Calculated properties

Q: What does DFT-HSE06 give for a neutral Ge vacancy (site 5 of 8) in Ge4Si (space group Cm) (50-atom cell, Ge-rich) (remark: doubtful: it includes the strain energy of another functional's geometry)?
A: The defect formation enthalpy ΔH_f is 3.59 eV.

Task: estimate the DFT-r2SCAN result for orthorhombic Pd5V(100) surface (space group Cmmm) (7.7 Å thick film).
Answer: surface energy γ 1.85 J m-2